{"compound": "Ag2Ca2Si", "space_group": "Immm", "method": "r²SCAN", "unscreened plasma energy of the conduction electrons [eV]": 3.03, "minimum Drude plasma frequency over polarization directions [eV]": 2.44, "lowest plasmon energy [eV]": 11.63, "plasmonic FOM (−Re ε/Im ε) at 633 nm": 0.29, "opaque-surface solar absorptance α_sol [%]": 44, "visible light transmittance of a 10 nm film [%]": 26}
{"compound": "CsTlTiSe3", "space_group": "C2/m", "method": "r2SCAN+rVV10", "energy offset between the first and second valence bands [eV]": 0.00}
{"compound": "Zn6Au12Ge", "space_group": "R-3", "method": "r²SCAN", "average Bader charge of Au [e]": -0.34, "average Bader charge of Zn [e]": 0.61, "average Bader charge of Ge [e]": 0.44}
{"compound": "CaFrI3", "space_group": "P6_3/mmc", "method": "r2SCAN+rVV10", "ΔEf [eV per atom]": -1.82}
{"compound": "Pd4Hf2ScGe4", "space_group": "Immm", "method": "r²SCAN", "plasma frequency [eV]": 2.50, "RMS Fermi velocity [×10⁵ m/s]": 3.01, "ρ0 × λ [×10⁻¹⁶ Ω m²]": 27.8, "smallest intraband plasma frequency [eV]": 1.85, "ωp,max [eV]": 3.02, "ρ × λ (best axis) [×10⁻¹⁶ Ω m²]": 22.3}
{"compound": "lanthanum zinc titanate (La2ZnTiO6)", "space_group": "R-3", "method": "r²SCAN", "electron density-of-states effective mass [m_e]": 14, "Nc at 300 K [per cm³]": 1.4e+21, "energy distance from the lowest conduction band to the next [eV]": 0.04, "valence-band hole effective mass [m_e]": 1.3, "density of states effective mass of holes [m_e]": 4.9, "valence band effective density of states Nv at 300 K [per cm³]": 2.7e+20}
{"compound": "ordered CdTe0.5Se0.5", "space_group": "I-42d", "method": "r2SCAN+rVV10", "mh* (ab plane) [m_e]": 0.70, "mh* along c [m_e]": 0.65}
{"compound": "C13H15Cl2NO3Ru", "space_group": "P-1", "method": "r2SCAN+rVV10", "theoretical min. direct gap [eV]": 2.91}
{"compound": "Cu12Mo3O36S5", "space_group": "Pm", "method": "r2SCAN+U", "ΔEf [eV per atom]": -1.32}
{"compound": "In2AuNi", "space_group": "Imm2", "method": "r²SCAN", "energy width ΔE of the hyperbolic window [eV]": 0.00, "mean imaginary part of the interband dielectric function from 800 to 2500 nm": 25}
{"compound": "Ra3As2S8", "space_group": "P-3m1", "method": "r2SCAN+rVV10", "energy offset between the first and second valence bands [eV]": 0.14}
{"compound": "Fe7Ta2", "space_group": "Fmmm", "method": "r²SCAN", "plasma frequency [eV]": 2.81, "RMS Fermi velocity [×10⁵ m/s]": 2.84, "ρ0 × λ [×10⁻¹⁶ Ω m²]": 20.0, "smallest intraband plasma frequency [eV]": 2.19, "ωp,max [eV]": 3.19, "ρ × λ (best axis) [×10⁻¹⁶ Ω m²]": 17.1}